orthorhombic titanium disilicide (Cmcm), Ar interstitial (Ar_i), another low site, Ar takes a site of Si and pushes that atom out, Ar next to 2 Ti and 7 Si, host Si displaced off the lattice sites, 0.69 Å from the nearest ideal Si site by DFT (r2SCAN) => d_min(Ar-Ti) 2.30 Å, d_min(Ar-Si) 2.51 Å
2H-molybdenum disulphide, Cl–H defect pair (Cl_S–H_i), 2H polytype, at the measured lattice, charge -1, Cs symmetry, local vibrational mode: the highest of 4, mainly a stretch of Mo-H by DFT (r2SCAN) => change in harmonic wavenumber upon deuteration at the defect's H site -385.3 1/cm, harmonic isotopic frequency ratio ω_H/ω_D (D substituted for the H atom of the defect) 1.403
amorphous oxide of Ga and Zn in the atomic ratio 1:1, Zn atom (bonded to 4 O and 1 H; to 4 O without the defect; 2.19 Å from the defect) at interstitial H (charge -1; as H on metal; nearest metals Ga at 1.6 Å, Zn at 2.2 Å, Ga at 2.5 Å, Zn at 2.9 Å and Zn at 3.0 Å) by HSE06 on r2SCAN geometries (remark: such values missed their lab check; a learned potential made the glass; usually not the lowest form at this charge) => QCC C_Q for Zn-67 -19.5 MHz
an O vacancy with added H near the interface of orthorhombic Hf0.5Zr0.5O2(100) on amorphous Al2O3, 0.7 Å into the amorphous Al2O3 from interface 1 by hybrid DFT (HSE06) (remark: one site in one model; the passivant doesn't stay bonded at the defect) => net spin magnetic moment in charge state +2 1 Bohr magnetons, shortest bond length of the H atom, to O, charge state +2 0.970 Å, intrinsic atomic orbital charge, H atom, q = +2 0.39 e, largest atomic Hirshfeld spin population, on Hf, charge state +2 0.31 Bohr magnetons
the reaction Si2H6* → 2 SiH3* on Ni-terminated δ-Ni2Si(100) (axes b < a < c) precovered with 5.7 Cl per nm², 1.05 nm² cell by RPBE//rev-vdW-DF2 (remark: a lower path, on which other bonds change too, may exist) => reverse reaction barrier with respect to separately adsorbed products 2.22 eV, apparent activation barrier, referenced to the gas-phase reactant 0.97 eV
CHNH adsorbed on the Al/Ru-terminated RuAl(110) surface by rev-vdW-DF2 => net atoms-in-molecules (AIM) charge of the adsorbate -0.86 e, adsorption-induced work function change at a coverage of one adsorbate per 1.01 nm² -0.41 eV, highest harmonic wavenumber of the adsorbate 3342 1/cm
hydroxylated (0001) surface of α-Al2O3 with a bridging OH density of 15.3 nm⁻², reaction O-AlMe2* + O3 → O-AlMe(OOOMe)* (oxidant's insertion; following O-H* + AlMe3 → O-AlMe2* + CH4; the grafted Al is bonded to one O and one OH of the surface), 1.37 nm² cell by rev-vdW-DF2//r2SCAN+rVV10 (remark: not checked against measurements; a barrierless path may exist; a lower path may exist; a spin crossing wasn't calculated; its electronic state is in doubt; one determinant describes ozone poorly; the surface has already gained unpaired spins) => forward barrier, highest climb from a minimum to a saddle point 0.19 eV
4H-silicon carbide, P–C defect pair (P_C–C_i), on the quasi-cubic site of C, net spin 1 μB at charge +2 and 0 μB at charge +1, in a metastable form at charge +1 by hybrid DFT (HSE06) (remark: the pair isn't bound at some charges; such values missed their lab check) => FWHM at 0 K of the luminescence from electron capture by a centre of charge +2 0.32 eV, emission bandwidth at 0 K for hole capture by a center of charge +1 0.45 eV